Relaxed structures from a DFT study of Cr on Al's site in InAl3As4 (P-43m)

They can include metastable forms and reference structures, such as a clean host or a free molecule. Learned potentials proposed many of the starting structures, and made any amorphous part.

A periodic cell (Al17As24CrIn6, charge +3, net moment 2 μB), relaxed in DD-RSH-CAM with forces of up to 0.15 eV/Å left:
48
Lattice="-5.7807 -5.7807 5.7807 -5.7807 5.7807 5.7807 -5.7807 0 -11.5614" pbc="T T T"
As -7.346 1.503 -7.295
Al -8.659 -2.893 -5.786
In -11.542 -0.016 -5.778
In -5.731 -0.002 -5.791
Al -8.696 2.902 -5.769
As -7.272 -1.49 -4.295
As -10.063 1.524 -4.273
As -13.061 4.278 -4.276
As -10.033 -4.237 -4.235
Cr -11.574 -2.861 -2.858
Al -8.637 0.014 -2.932
Al -2.885 -0.029 -2.891
Al -11.564 2.894 -2.89
Al -5.779 2.881 -2.891
As -7.278 -4.256 -1.517
As -9.988 -1.474 -1.486
As -4.26 -1.51 -1.502
As -13.074 1.524 -1.516
As -7.287 1.521 -1.506
As -10.05 4.274 -1.516
Al -8.639 -2.914 0.018
In -11.591 -0.012 -0.008
In -5.791 -0.02 -0.013
In -0.027 0.009 0.009
Al -8.677 2.886 -0.008
As -10.043 -4.259 1.516
As -13.065 -1.507 1.502
As -7.278 -1.501 1.506
As -10.043 1.497 1.496
As -4.278 1.523 1.52
As -7.293 4.275 1.496
Al -5.79 -2.899 2.888
Al -2.923 -0.056 2.86
Al -14.432 -0.033 2.905
Al -8.675 -0.038 2.891
Al -11.541 2.882 2.883
Al -5.814 2.879 2.895
As -7.303 -4.255 4.266
As -10.064 -1.509 4.27
As -4.283 -1.516 4.285
As -7.31 1.497 4.283
As -4.294 4.289 4.282
Al -8.697 -2.908 5.769
In -11.553 -0.02 5.78
Al -8.666 2.884 5.795
As -7.335 -1.494 7.278
As -10.056 1.522 7.293
Al -8.699 -0.002 8.693

A periodic cell (Al17As24CrIn6, charge -3, net moment 4 μB), relaxed in DD-RSH-CAM:
48
Lattice="-5.7807 -5.7807 5.7807 -5.7807 5.7807 5.7807 -5.7807 0 -11.5614" pbc="T T T"
As -7.288 -1.481 -10.042
Al -8.716 -0.017 -8.62
As -7.367 1.462 -7.269
As -10.07 -1.548 -7.238
Al -8.644 -2.971 -5.766
In -5.825 0.02 -5.809
Al -8.703 2.81 -5.791
As -9.988 -4.31 -4.282
As -7.277 -1.511 -4.271
As -10.081 1.479 -4.247
Cr -11.574 -2.88 -2.884
Al -5.795 -2.884 -2.884
Al -2.894 -0.008 -2.888
Al -11.567 2.872 -2.89
Al -8.637 0.016 -2.847
As -7.278 -4.291 -1.491
As -9.959 -1.478 -1.484
As -4.275 -1.505 -1.503
As -13.05 1.48 -1.528
As -7.25 1.549 -1.499
As -10.054 4.295 -1.524
Al -8.646 -2.838 0.006
In -17.292 0.022 0.024
In -11.505 -0.029 -0.037
In -5.795 -0.021 0.002
Al -8.686 2.918 -0.014
As -10.038 -4.286 1.48
As -13.054 -1.54 1.45
As -10.062 1.527 1.507
As -4.285 1.493 1.494
As -7.293 4.28 1.506
As -7.27 -1.494 1.555
Al -11.553 -2.881 2.838
Al -14.41 -0.015 2.837
Al -5.797 -2.885 2.942
Al -8.674 0.019 2.892
Al -5.772 2.898 2.885
As -10.078 -1.498 4.228
As -7.309 -4.287 4.304
As -7.285 1.529 4.273
As -4.28 4.267 4.268
Al -8.697 -2.838 5.777
In -11.548 -0.023 5.78
In -5.83 -0.026 5.806
Al -8.658 2.918 5.797
As -7.379 -1.471 7.255
As -10.094 1.549 7.281
Al -8.704 0.016 8.625

A periodic cell (Al17As24CrIn6, charge -1, net moment 4 μB), relaxed in HSE06:
48
Lattice="-5.7807 -5.7807 5.7807 -5.7807 5.7807 5.7807 -5.7807 0 -11.5614" pbc="T T T"
As -7.367 1.438 -7.329
As -10.104 -1.555 -7.228
In -5.8 0.012 -5.835
Al -8.682 2.854 -5.828
In -11.537 -5.763 -5.733
Al -8.663 -2.93 -5.737
In -11.599 -0.022 -5.731
As -7.27 -1.484 -4.281
As -10.06 1.512 -4.284
As -9.981 -4.337 -4.23
Cr -11.567 -2.888 -2.885
Al -5.783 -2.884 -2.902
Al -2.894 0.017 -2.898
Al -8.622 0.056 -2.889
Al -11.561 2.883 -2.892
As -9.966 -1.452 -1.556
As -7.271 -4.294 -1.524
As -4.277 -1.497 -1.516
As -13.063 1.516 -1.505
As -7.237 1.551 -1.506
As -10.042 4.272 -1.52
In -11.521 -0.019 -0.062
Al -8.655 -2.862 -0.044
In -5.788 -0.004 -0.003
Al -8.672 2.898 -0.002
As -13.016 -1.55 1.438
As -10.037 -4.277 1.457
As -7.298 -1.497 1.513
As -1.514 -1.507 1.512
As -10.064 1.509 1.494
As -4.293 1.485 1.515
As -7.284 4.282 1.508
Al -14.388 -0.064 2.847
Al -11.517 -2.883 2.855
Al -5.829 -2.887 2.923
Al -2.956 -0.065 2.924
Al -8.672 0.023 2.891
Al -5.784 2.89 2.896
As -7.31 -4.282 4.316
As -10.045 -1.498 4.271
As -7.284 1.512 4.291
As -4.302 4.29 4.277
Al -8.682 -2.862 5.824
In -11.556 -0.001 5.775
Al -8.678 2.901 5.784
As -7.376 -1.445 7.335
As -10.11 1.55 7.285
Al -8.726 0.056 8.672

A periodic cell (Al17As24CrIn6, charge -1, net moment 4 μB), relaxed in DD-RSH-CAM:
48
Lattice="-5.7807 -5.7807 5.7807 -5.7807 5.7807 5.7807 -5.7807 0 -11.5614" pbc="T T T"
As -7.384 1.429 -7.307
As -10.108 -1.558 -7.222
In -5.804 0.011 -5.824
Al -8.69 2.847 -5.813
In -11.542 -5.774 -5.742
Al -8.659 -2.928 -5.737
In -11.601 -0.011 -5.734
As -9.968 -4.354 -4.25
As -7.265 -1.493 -4.273
As -10.067 1.515 -4.267
Cr -11.564 -2.887 -2.889
Al -5.784 -2.89 -2.89
Al -2.889 0.016 -2.883
Al -8.615 0.058 -2.888
Al -11.57 2.883 -2.888
As -7.275 -4.293 -1.512
As -4.276 -1.503 -1.511
As -9.95 -1.438 -1.534
As -13.067 1.512 -1.501
As -7.234 1.556 -1.505
As -10.049 4.27 -1.516
Al -8.656 -2.86 -0.03
In -11.523 -0.016 -0.046
In -5.785 -0.001 0
Al -8.669 2.902 -0.003
As -13.024 -1.555 1.447
As -10.033 -4.282 1.469
As -7.295 -1.493 1.518
As -1.521 -1.505 1.52
As -10.062 1.519 1.497
As -4.29 1.488 1.524
As -7.288 4.285 1.513
Al -11.519 -2.886 2.853
Al -5.83 -2.885 2.926
Al -14.388 -0.065 2.857
Al -2.961 -0.067 2.933
Al -8.674 0.026 2.89
Al -5.782 2.898 2.895
As -7.312 -4.275 4.321
As -10.049 -1.499 4.258
As -7.283 1.518 4.28
Al -8.697 -2.859 5.816
In -11.554 -0.003 5.779
Al -8.671 2.901 5.786
As -7.391 -1.438 7.31
As -10.108 1.555 7.288
Al -8.725 0.056 8.665
As -10.068 -1.493 10.054

A periodic cell (Al17As24CrIn6, charge +1, atomic moments summing to 2.2 μB), relaxed in HSE06:
48
Lattice="-5.7807 -5.7807 5.7807 -5.7807 5.7807 5.7807 -5.7807 0 -11.5614" pbc="T T T"
As -7.317 1.519 -7.296
Al -8.656 -2.859 -5.793
In -11.556 -0.01 -5.775
In -5.743 0.011 -5.797
Al -8.692 2.923 -5.761
As -7.272 -1.489 -4.292
As -10.065 1.507 -4.281
As -10.049 -4.242 -4.245
Cr -11.58 -2.888 -2.874
Al -14.475 0.023 -2.855
Al -8.648 0.025 -2.928
Al -2.89 -0.007 -2.891
Al -11.564 2.897 -2.891
Al -5.778 2.888 -2.888
As -7.264 -4.274 -1.508
As -10.032 -1.527 -1.537
As -4.271 -1.514 -1.51
As -13.064 1.511 -1.498
As -7.283 1.501 -1.508
As -10.046 4.268 -1.511
Al -8.646 -2.921 0.01
In -11.568 -0.011 -0.012
In -5.783 -0.015 -0.011
In -0.032 0.016 0.014
Al -8.664 2.882 -0.001
As -10.051 -4.272 1.509
As -13.063 -1.498 1.507
As -7.288 -1.507 1.502
As -1.513 -1.51 1.506
As -10.047 1.486 1.489
As -4.299 1.506 1.507
As -7.289 4.269 1.508
Al -5.785 -2.895 2.886
Al -14.435 0 2.919
Al -8.671 -0.01 2.889
Al -2.913 -0.008 2.858
Al -11.548 2.887 2.872
Al -5.797 2.888 2.906
As -7.293 -4.271 4.272
As -10.053 -1.509 4.274
As -4.283 -1.504 4.277
As -7.297 1.488 4.289
As -4.291 4.29 4.292
Al -8.697 -2.92 5.771
In -11.557 -0.015 5.786
Al -8.679 2.882 5.783
As -7.312 -1.523 7.314
As -10.06 1.5 7.288

A periodic cell (Al17As24CrIn6, atomic moments summing to 2.8 μB), relaxed in HSE06:
48
Lattice="-5.7807 -5.7807 5.7807 -5.7807 5.7807 5.7807 -5.7807 0 -11.5614" pbc="T T T"
As -7.297 -1.485 -10.037
As -10.074 -1.521 -7.251
As -7.399 1.531 -7.296
Al -8.616 -2.888 -5.796
In -5.772 0.057 -5.847
Al -8.731 2.898 -5.76
In -11.566 -5.719 -5.717
In -11.594 -0.057 -5.719
As -7.243 -1.477 -4.314
As -10.077 1.489 -4.263
As -9.958 -4.238 -4.248
Cr -11.577 -2.927 -2.883
Al -8.626 0.015 -2.916
Al -2.891 0.001 -2.89
Al -11.563 2.896 -2.892
As -9.967 -1.548 -1.565
As -7.246 -4.277 -1.516
As -4.269 -1.511 -1.506
As -13.044 1.492 -1.516
As -7.273 1.524 -1.52
As -10.043 4.292 -1.528
In -11.528 -0.061 -0.067
Al -8.622 -2.898 -0.006
In -5.795 -0.009 -0.012
Al -8.674 2.895 -0.013
As -10.034 -4.271 1.482
As -13.048 -1.52 1.474
As -7.28 -1.504 1.519
As -10.058 1.481 1.47
As -4.32 1.502 1.514
As -7.292 4.272 1.506
Al -11.545 -2.894 2.864
Al -5.797 -2.893 2.916
Al -14.394 -0.009 2.879
Al -8.673 0.005 2.888
Al -2.951 -0.01 2.898
Al -11.54 2.893 2.861
Al -5.808 2.89 2.919
As -7.308 -4.271 4.298
As -10.06 -1.506 4.261
As -7.292 1.48 4.311
As -4.325 4.303 4.311
Al -8.721 -2.899 5.787
In -11.547 -0.008 5.787
Al -8.67 2.894 5.797
As -7.383 -1.538 7.341
As -10.073 1.521 7.301
Al -8.718 0.017 8.699

A periodic cell (Al17As24CrIn6, charge -1, atomic moments summing to 3.3 μB), relaxed in HSE06:
48
Lattice="-5.7807 -5.7807 5.7807 -5.7807 5.7807 5.7807 -5.7807 0 -11.5614" pbc="T T T"
As -7.282 -1.469 -10.039
Al -8.684 0.031 -8.636
As -10.039 -1.514 -7.269
As -7.374 1.545 -7.23
In -11.527 -5.738 -5.753
Al -8.605 -2.92 -5.818
In -5.811 0.039 -5.811
Al -8.74 2.864 -5.737
As -9.985 -4.221 -4.318
As -7.263 -1.507 -4.285
As -10.091 1.461 -4.237
Cr -11.58 -2.883 -2.881
Al -8.666 -0.037 -2.862
Al -2.891 -0.003 -2.89
Al -11.563 2.891 -2.891
As -7.274 -4.273 -1.495
As -9.965 -1.56 -1.452
As -4.271 -1.508 -1.495
As -13.034 1.462 -1.542
As -7.286 1.516 -1.52
As -10.057 4.31 -1.527
In -11.523 -0.056 -0.031
In -5.794 0.001 -0.003
Al -8.687 2.903 -0.021
Al -8.617 -2.881 0.052
As -10.048 -4.285 1.501
As -13.084 -1.509 1.489
As -10.064 1.509 1.49
As -4.29 1.506 1.496
As -7.293 4.275 1.495
As -7.253 -1.496 1.554
Al -11.577 -2.891 2.852
Al -5.768 -2.892 2.927
Al -14.443 0.038 2.851
Al -8.672 0.023 2.89
Al -11.556 2.891 2.891
Al -5.79 2.892 2.89
As -10.089 -1.497 4.226
As -7.296 -4.284 4.281
As -7.281 1.509 4.29
As -4.299 4.273 4.284
Al -8.728 -2.882 5.73
In -5.815 -0.055 5.806
In -11.549 0 5.78
Al -8.657 2.903 5.803
As -7.381 -1.553 7.227
As -10.059 1.515 7.299
Al -8.678 -0.035 8.642

A periodic cell (Al17As24CrIn6, charge -2, atomic moments summing to 3.8 μB), relaxed in HSE06:
48
Lattice="-5.7807 -5.7807 5.7807 -5.7807 5.7807 5.7807 -5.7807 0 -11.5614" pbc="T T T"
As -7.285 -1.488 -10.045
Al -8.695 -0.02 -8.612
As -7.353 1.466 -7.267
As -10.072 -1.544 -7.244
Al -8.659 -2.957 -5.76
In -5.834 0.002 -5.804
Al -8.689 2.827 -5.794
As -10.007 -4.299 -4.277
As -7.291 -1.519 -4.257
As -10.073 1.488 -4.255
Cr -11.583 -2.884 -2.88
Al -5.796 -2.888 -2.877
Al -2.892 0.01 -2.891
Al -11.563 2.879 -2.89
Al -8.662 0.004 -2.848
As -7.297 -4.285 -1.505
As -9.981 -1.49 -1.488
As -4.277 -1.5 -1.499
As -13.053 1.489 -1.524
As -7.258 1.545 -1.51
As -10.054 4.294 -1.519
Al -8.658 -2.845 0.001
In -17.285 0.008 0.024
In -11.518 -0.031 -0.04
In -5.79 0.009 0.007
Al -8.684 2.905 -0.01
As -10.044 -4.289 1.475
As -13.049 -1.54 1.462
As -7.275 -1.494 1.544
As -10.071 1.528 1.51
As -4.268 1.496 1.504
As -7.286 4.284 1.497
Al -11.545 -2.889 2.845
Al -14.433 -0.015 2.825
Al -5.8 -2.888 2.934
Al -8.672 0.036 2.891
Al -5.77 2.895 2.875
As -10.068 -1.498 4.237
As -7.299 -4.29 4.304
As -7.274 1.532 4.27
As -4.273 4.262 4.258
Al -8.684 -2.848 5.78
In -11.552 0.009 5.769
In -5.82 -0.029 5.812
Al -8.661 2.905 5.794
As -7.363 -1.482 7.261
As -10.087 1.542 7.292
Al -8.682 0.004 8.629

A periodic cell (Al17As24CrIn6, charge +3), relaxed in HSE06:
48
Lattice="-5.7807 -5.7807 5.7807 -5.7807 5.7807 5.7807 -5.7807 0 -11.5614" pbc="T T T"
As -7.212 1.626 -7.392
As -10.069 4.289 -7.267
Al -8.651 -2.823 -5.817
In -11.524 0 -5.788
In -5.692 -0.008 -5.771
Al -8.693 2.963 -5.744
As -7.282 -1.492 -4.295
As -10.052 1.506 -4.29
As -13.069 4.256 -4.27
As -13.026 -1.596 -4.166
As -10.155 -4.133 -4.144
Cr -11.579 -2.864 -2.875
Al -8.637 0.035 -2.945
Al -2.888 -0.017 -2.893
Al -11.56 2.889 -2.894
Al -5.79 2.884 -2.858
Al -14.489 0.033 -2.834
As -10.102 -1.598 -1.612
As -7.269 -4.252 -1.534
As -4.264 -1.516 -1.514
As -13.073 1.514 -1.494
As -7.287 1.482 -1.492
As -10.051 4.253 -1.513
Al -8.633 -2.943 0.023
In -11.6 0.001 0.001
In -5.762 -0.019 -0.009
In -0.086 -0.006 -0.015
Al -8.654 2.875 0.007
As -10.06 -4.25 1.523
As -13.064 -1.491 1.526
As -7.285 -1.502 1.486
As -10.027 1.463 1.48
As -4.293 1.526 1.532
As -7.292 4.266 1.511
Al -2.911 -0.022 2.821
Al -5.774 -2.895 2.854
Al -8.672 -0.036 2.89
Al -11.524 2.883 2.854
Al -5.821 2.88 2.924
Al -14.434 -0.016 2.957
As -7.284 -4.248 4.258
As -10.059 -1.505 4.29
As -4.281 -1.498 4.261
As -7.317 1.463 4.303
Al -8.711 -2.943 5.756
In -11.579 -0.017 5.781
Al -8.69 2.873 5.777
As -10.059 1.48 7.274

A periodic cell (Al17As24CrIn6, charge -3), relaxed in HSE06:
48
Lattice="-5.7807 -5.7807 5.7807 -5.7807 5.7807 5.7807 -5.7807 0 -11.5614" pbc="T T T"
As -7.305 -1.47 -10.034
Al -8.693 0.018 -8.611
As -7.333 1.552 -7.286
As -10.069 -1.51 -7.244
Al -8.66 -2.891 -5.752
In -5.835 0.024 -5.813
Al -8.705 2.894 -5.79
In -11.522 -5.747 -5.723
In -11.612 -0.06 -5.706
As -7.286 -1.484 -4.257
As -10.078 1.494 -4.263
As -10.029 -4.223 -4.243
As -13.077 -1.566 -4.204
Cr -11.582 -2.953 -2.877
Al -5.784 -2.878 -2.875
Al -14.432 -0.015 -2.899
Al -8.71 -0.023 -2.859
Al -2.9 0.042 -2.884
Al -11.575 2.893 -2.884
As -10.07 -1.572 -1.56
As -7.29 -4.264 -1.501
As -4.28 -1.484 -1.492
As -13.057 1.495 -1.497
As -7.303 1.532 -1.505
As -10.062 4.306 -1.506
In -11.523 -0.064 -0.051
Al -8.673 -2.849 -0.009
In -5.795 0.047 0.003
Al -8.689 2.913 0.009
As -10.065 -4.265 1.486
As -13.075 -1.509 1.485
As -7.29 -1.478 1.521
As -10.09 1.522 1.501
As -4.293 1.517 1.52
As -7.291 4.304 1.505
Al -11.563 -2.881 2.889
Al -5.798 -2.886 2.914
Al -14.451 0.01 2.852
Al -8.675 0.067 2.895
Al -5.799 2.895 2.895
As -7.297 -4.27 4.312
As -10.062 -1.479 4.27
As -7.269 1.518 4.301
Al -8.684 -2.856 5.807
In -11.557 0.046 5.784
Al -8.669 2.903 5.795
As -10.062 1.529 7.308
As -10.085 -1.484 10.057

A periodic cell (Al17As24CrIn6, charge +2, atomic moments summing to 1.6 μB), relaxed in HSE06:
48
Lattice="-5.7807 -5.7807 5.7807 -5.7807 5.7807 5.7807 -5.7807 0 -11.5614" pbc="T T T"
As -7.311 1.534 -7.311
Al -8.653 -2.862 -5.802
In -11.549 -0.019 -5.766
In -5.728 -0.009 -5.792
Al -8.689 2.923 -5.762
As -7.268 -1.487 -4.295
As -10.056 1.509 -4.286
As -10.051 -4.227 -4.239
As -13.084 -1.525 -4.246
Cr -11.577 -2.892 -2.88
Al -14.471 0.017 -2.863
Al -8.646 0.016 -2.928
Al -2.885 -0.023 -2.896
Al -11.558 2.885 -2.895
Al -5.778 2.884 -2.883
As -7.272 -4.269 -1.521
As -10.037 -1.529 -1.547
As -4.258 -1.519 -1.506
As -13.065 1.513 -1.504
As -7.278 1.498 -1.507
As -10.046 4.257 -1.517
Al -8.647 -2.912 -0.004
In -11.569 -0.019 -0.027
In -5.782 -0.024 -0.012
In -0.038 -0.005 0.001
Al -8.668 2.872 -0.007
As -10.045 -4.259 1.506
As -13.054 -1.497 1.504
As -7.284 -1.513 1.495
As -10.044 1.476 1.485
As -4.279 1.511 1.516
As -7.291 4.266 1.494
Al -5.778 -2.896 2.874
Al -14.436 -0.022 2.914
Al -8.669 -0.031 2.886
Al -2.905 -0.035 2.854
Al -11.537 2.878 2.871
Al -5.811 2.875 2.899
As -7.292 -4.258 4.263
As -10.051 -1.516 4.274
As -4.283 -1.503 4.274
As -7.301 1.477 4.289
As -4.292 4.289 4.281
Al -8.688 -2.911 5.776
In -11.555 -0.02 5.776
Al -8.671 2.87 5.788
As -10.06 1.495 7.283
As -7.284 4.259 7.285

A periodic cell (Al17As24CrIn6, charge +3, atomic moments summing to 2.2 μB), relaxed in HSE06:
48
Lattice="-5.7807 -5.7807 5.7807 -5.7807 5.7807 5.7807 -5.7807 0 -11.5614" pbc="T T T"
As -7.324 1.53 -7.309
Al -8.66 -2.87 -5.789
In -11.553 -0.02 -5.771
In -5.737 -0.003 -5.783
Al -8.692 2.913 -5.762
As -13.084 -1.514 -4.253
As -7.268 -1.484 -4.289
As -10.064 1.52 -4.277
As -13.057 4.277 -4.28
As -10.046 -4.227 -4.229
Cr -11.584 -2.887 -2.871
Al -14.472 -0.002 -2.863
Al -8.654 0.002 -2.923
Al -2.885 -0.024 -2.892
Al -11.565 2.893 -2.888
Al -5.783 2.884 -2.882
As -7.275 -4.254 -1.509
As -10.038 -1.518 -1.532
As -4.26 -1.504 -1.497
As -13.073 1.522 -1.501
As -7.289 1.51 -1.504
As -10.059 4.273 -1.507
Al -8.656 -2.902 0.004
In -11.571 -0.021 -0.018
In -5.788 -0.022 -0.012
In -0.029 0.005 0.003
Al -8.677 2.883 -0.007
As -10.05 -4.254 1.511
As -13.06 -1.489 1.502
As -7.281 -1.5 1.495
As -10.047 1.49 1.491
As -4.279 1.521 1.516
As -7.291 4.279 1.491
Al -5.787 -2.896 2.877
Al -14.436 -0.03 2.924
Al -8.673 -0.038 2.89
Al -2.912 -0.047 2.855
Al -11.534 2.88 2.884
Al -5.814 2.877 2.893
As -7.296 -4.252 4.268
As -10.06 -1.509 4.278
As -4.288 -1.499 4.281
As -7.303 1.491 4.286
As -4.296 4.292 4.285
Al -8.686 -2.902 5.778
In -11.553 -0.021 5.78
Al -8.663 2.883 5.792
As -10.053 1.512 7.287

A periodic cell (Al17As24CrIn6, charge -3, atomic moments summing to 3.6 μB), relaxed in HSE06:
48
Lattice="-5.7807 -5.7807 5.7807 -5.7807 5.7807 5.7807 -5.7807 0 -11.5614" pbc="T T T"
As -7.285 -1.483 -10.044
Al -8.71 -0.014 -8.623
As -7.361 1.465 -7.269
As -10.067 -1.545 -7.242
In -11.51 -5.755 -5.755
Al -8.651 -2.97 -5.761
In -5.821 0.019 -5.81
Al -8.698 2.815 -5.793
As -10.008 -4.295 -4.269
As -7.277 -1.512 -4.272
As -10.077 1.482 -4.25
Cr -11.589 -2.88 -2.873
Al -5.794 -2.884 -2.885
Al -2.893 -0.007 -2.889
Al -11.565 2.87 -2.891
Al -8.643 0.011 -2.85
As -7.276 -4.291 -1.494
As -9.972 -1.487 -1.493
As -4.275 -1.504 -1.502
As -13.052 1.484 -1.524
As -7.253 1.544 -1.502
As -10.054 4.295 -1.525
Al -8.651 -2.84 0
In -11.507 -0.032 -0.041
In -5.795 -0.022 0.002
Al -8.686 2.918 -0.016
As -10.04 -4.284 1.481
As -13.055 -1.535 1.455
As -10.062 1.525 1.505
As -4.286 1.492 1.494
As -7.292 4.28 1.504
As -7.272 -1.497 1.551
Al -11.555 -2.879 2.841
Al -14.419 -0.007 2.836
Al -5.793 -2.883 2.939
Al -8.673 0.017 2.891
Al -5.772 2.898 2.885
As -10.075 -1.5 4.232
As -7.304 -4.286 4.301
As -7.284 1.528 4.274
As -4.281 4.268 4.267
Al -8.69 -2.841 5.781
In -11.548 -0.023 5.779
In -5.826 -0.027 5.807
Al -8.658 2.918 5.798
As -7.367 -1.477 7.261
As -10.09 1.544 7.283
Al -8.696 0.012 8.627

A periodic cell (Al17As24CrIn6, charge +1, atomic moments summing to 2.4 μB), relaxed in DD-RSH-CAM:
48
Lattice="-5.7807 -5.7807 5.7807 -5.7807 5.7807 5.7807 -5.7807 0 -11.5614" pbc="T T T"
In -5.796 0.013 -11.543
As -7.289 -1.507 -10.051
As -10.061 -1.52 -7.277
As -7.341 1.496 -7.285
Al -8.654 -2.884 -5.789
In -5.754 0.006 -5.801
Al -8.697 2.91 -5.767
As -10.037 -4.251 -4.251
As -7.276 -1.495 -4.294
As -10.067 1.499 -4.277
Cr -11.572 -2.846 -2.874
Al -8.631 0.031 -2.925
Al -2.891 -0.013 -2.891
Al -11.563 2.893 -2.89
As -7.269 -4.283 -1.511
As -9.969 -1.48 -1.474
As -4.272 -1.517 -1.509
As -13.06 1.503 -1.505
As -7.272 1.51 -1.505
As -10.048 4.271 -1.517
Al -8.628 -2.93 0.027
In -11.566 -0.005 0
In -5.779 -0.017 -0.007
Al -8.667 2.889 -0.006
As -10.052 -4.281 1.506
As -13.064 -1.51 1.499
As -7.283 -1.503 1.514
As -10.047 1.502 1.5
As -4.298 1.498 1.506
As -7.288 4.266 1.508
Al -11.555 -2.891 2.882
Al -5.791 -2.895 2.897
Al -14.438 -0.007 2.899
Al -8.672 -0.004 2.89
Al -2.919 -0.019 2.866
Al -11.556 2.891 2.882
Al -5.79 2.89 2.9
As -7.292 -4.283 4.276
As -10.06 -1.505 4.264
As -7.297 1.499 4.284
As -4.29 4.288 4.288
Al -8.713 -2.929 5.752
In -11.563 -0.016 5.782
In -5.776 -0.01 5.777
Al -8.677 2.888 5.788
As -7.368 -1.491 7.259
As -10.071 1.509 7.286
Al -8.706 0.026 8.699

A periodic cell (Al17As24CrIn6, charge -1, atomic moments summing to 3.4 μB), relaxed in DD-RSH-CAM with forces of up to 0.23 eV/Å left:
48
Lattice="-5.7807 -5.7807 5.7807 -5.7807 5.7807 5.7807 -5.7807 0 -11.5614" pbc="T T T"
As -7.287 -1.486 -10.038
Al -8.676 0.019 -8.627
As -10.041 -1.521 -7.265
As -7.345 1.512 -7.231
In -11.547 -5.766 -5.771
Al -8.629 -2.937 -5.802
In -5.788 0.008 -5.789
Al -8.718 2.846 -5.758
As -10.008 -4.256 -4.32
As -7.273 -1.518 -4.277
As -10.075 1.47 -4.236
Al -5.783 -2.891 -2.882
Cr -11.578 -2.79 -2.882
Al -8.65 -0.024 -2.852
Al -2.893 -0.009 -2.89
Al -11.564 2.881 -2.891
As -7.285 -4.28 -1.5
As -4.273 -1.513 -1.496
As -13.048 1.469 -1.542
As -7.268 1.519 -1.512
As -10.054 4.292 -1.529
As -9.942 -1.506 -1.413
In -11.539 -0.021 -0.013
In -5.782 -0.003 0.005
Al -8.681 2.898 -0.021
Al -8.617 -2.882 0.053
As -10.044 -4.285 1.506
As -13.081 -1.518 1.482
As -10.062 1.52 1.503
As -4.282 1.501 1.502
As -7.291 4.271 1.495
As -7.254 -1.498 1.555
Al -14.45 0.022 2.841
Al -11.572 -2.887 2.853
Al -5.772 -2.889 2.928
Al -8.673 0.02 2.889
Al -5.786 2.888 2.883
As -10.087 -1.499 4.226
As -7.299 -4.288 4.275
As -7.285 1.516 4.281
As -4.293 4.261 4.276
Al -8.728 -2.887 5.727
In -11.558 -0.004 5.773
In -5.798 -0.021 5.792
Al -8.664 2.899 5.801
As -7.406 -1.502 7.191
As -10.075 1.518 7.292
Al -8.695 -0.023 8.635

A periodic cell (Al17As24CrIn6, charge -2, atomic moments summing to 3.9 μB), relaxed in DD-RSH-CAM with forces of up to 0.17 eV/Å left:
48
Lattice="-5.7807 -5.7807 5.7807 -5.7807 5.7807 5.7807 -5.7807 0 -11.5614" pbc="T T T"
As -7.285 -1.497 -10.035
Al -8.681 -0.019 -8.595
As -7.32 1.465 -7.27
As -10.066 -1.551 -7.242
In -11.58 -0.015 -5.76
In -5.799 0.005 -5.788
Al -8.677 2.812 -5.803
Al -8.663 -2.966 -5.744
As -10.023 -4.315 -4.28
As -7.276 -1.519 -4.258
As -10.061 1.487 -4.248
Cr -11.63 -2.804 -2.951
Al -5.791 -2.893 -2.874
Al -2.887 0 -2.888
Al -11.561 2.869 -2.883
Al -8.656 -0.009 -2.841
As -7.288 -4.291 -1.501
As -9.982 -1.488 -1.48
As -4.274 -1.507 -1.495
As -13.058 1.489 -1.514
As -7.252 1.535 -1.509
As -10.048 4.28 -1.516
Al -8.657 -2.848 -0.002
In -17.32 0.006 0.008
In -11.523 -0.029 -0.031
In -5.787 -0.001 0.009
Al -8.673 2.899 -0.009
As -10.033 -4.282 1.494
As -13.058 -1.543 1.463
As -7.28 -1.497 1.544
As -10.066 1.526 1.51
As -4.268 1.486 1.511
As -7.276 4.279 1.499
Al -11.552 -2.884 2.847
Al -14.438 -0.016 2.827
Al -5.801 -2.881 2.931
Al -8.669 0.034 2.893
Al -5.764 2.893 2.879
As -10.07 -1.502 4.231
As -7.309 -4.28 4.293
As -7.271 1.532 4.269
As -4.275 4.26 4.267
Al -8.7 -2.853 5.776
In -11.549 0 5.771
Al -8.657 2.901 5.799
As -7.415 -1.422 7.207
As -10.095 1.545 7.293
Al -8.699 0.015 8.638

A periodic cell (Al17As24CrIn6, charge +3), relaxed in DD-RSH-CAM with forces of up to 0.16 eV/Å left:
48
Lattice="-5.7807 -5.7807 5.7807 -5.7807 5.7807 5.7807 -5.7807 0 -11.5614" pbc="T T T"
As -7.299 -1.519 -10.033
As -7.34 1.616 -7.4
As -10.067 -1.534 -7.241
In -5.682 0.086 -5.875
Al -8.602 -2.867 -5.775
Al -8.736 2.924 -5.773
In -11.629 -5.694 -5.683
In -11.561 -0.028 -5.744
As -7.215 -1.441 -4.352
As -10.042 1.49 -4.257
As -10.013 -4.164 -4.146
Cr -11.615 -2.808 -2.946
Al -8.61 -0.017 -2.928
Al -2.886 -0.022 -2.888
Al -11.556 2.871 -2.887
Al -5.78 2.877 -2.907
As -9.997 -1.602 -1.622
As -7.254 -4.243 -1.548
As -4.262 -1.51 -1.504
As -13.07 1.492 -1.513
As -7.277 1.518 -1.505
As -10.026 4.256 -1.519
In -11.534 -0.052 -0.057
Al -8.62 -2.911 0.009
In -5.776 -0.03 0.002
Al -8.661 2.868 0.017
As -10.024 -4.252 1.505
As -13.045 -1.522 1.467
As -7.276 -1.504 1.512
As -10.037 1.455 1.475
As -7.292 4.272 1.511
As -4.309 1.529 1.552
Al -11.513 2.895 2.828
Al -5.793 -2.892 2.913
Al -14.393 -0.061 2.902
Al -2.946 -0.067 2.878
Al -8.672 -0.032 2.89
Al -5.83 2.89 2.948
As -7.31 -4.261 4.285
As -10.075 -1.505 4.262
As -7.311 1.459 4.311
As -4.355 4.325 4.352
Al -8.74 -2.926 5.758
In -11.563 -0.028 5.781
Al -8.677 2.867 5.78
As -7.405 -1.541 7.348
As -10.075 1.529 7.3
Al -8.752 0.002 8.738
